First-principles data

A Ga$_{\mathrm{Ge}}$ center (site 1 of 3) in Ge$_{3}$Si$_{3}$C$_{4}$ (Imm2) (1/15 substitution) was studied in HSE06, where its density of states within about 0.4 eV of the Fermi level equals 0.085 states/eV per atom.
Within rev-vdW-DF2+U, a neutral Sc interstitial in ScCr2AlO6 (R3) (40-atom cell) is found to have a net spin moment of the cell of 25 μB and a largest spin moment on one atom of 3.244 μB.
Within HSE06, Ca substituting for La (7-fold site) in La3BiO7 (Cmcm) (1 in 12) is found to have a theoretical widest gap near the Fermi level of 1.651 eV, a theoretical gap between filled and empty levels of 1.651 eV, a net spin moment of the cell of 1 μB and a largest spin moment on one atom of 0.817 μB.
Within HSE06, Ti substituting for Zr in Hf2ZrNbN4 (P-6m2) (1 in 4) is found to have a density of states within about 0.4 eV of the Fermi level of 0.287 states/eV per atom.
Within HSE12, a (11-20) slab of CaLaPTe (R3m) (15.1 Å thin film) is found to have a theoretical smallest direct gap of 1.550 eV.
Within r²SCAN, Na substituting for Rb (9-fold site) in RbBr4 (P1) (1 in 6) is found to have a substitution energy of 0.9 eV.
Within MS0, a V$_{\mathrm{Al}}$[0] center (site 3 of 4) in In$_{2}$Al$_{2}$N$_{3}$As (Pm) (32-site supercell, all Δμ = 0 relative to the elemental phases) (remark: doubtful: it includes the strain energy of another functional's geometry) is found to have a defect formation energy of 5.6 eV.
K replacing Rb in Laves phase RbBi2 (25% K) was studied in LAK (remark: doubtful: the k-mesh, or the interpolation on it, may be too coarse), where its density of states within about 0.4 eV of the Fermi level equals 0.505 states/eV per atom.
Within r²SCAN, a neutral Ge-on-Si antisite (site 3 of 3) in SnGe12Si3 (Pm) (32-atom cell, from the pure elements) is found to have a defect formation energy of 0.0 eV.
A (110) slab of Cd$_{2}$SSe (I4$_{1}$/amd) (5.9 Å thin film) was studied in GGA-PBEsol, where its work function equals 5.0 eV.
Within r²SCAN, a Vac$_{\mathrm{Ca}}$[0] center (site 1 of 3) in Ca$_{5}$VO$_{6}$ (C2/m) (periodic cell with 36 atoms) (remark: not the ground state) is found to have a mean outward shift of the defect site's first shell of neighbours of 0.199 Å and a largest shift of a host atom of 0.302 Å.
Tb$_{2}$Ni$_{2}$Sn (P4/mbm) was studied in v2-sregTM, where its net moment equals 2.4 μB/atom.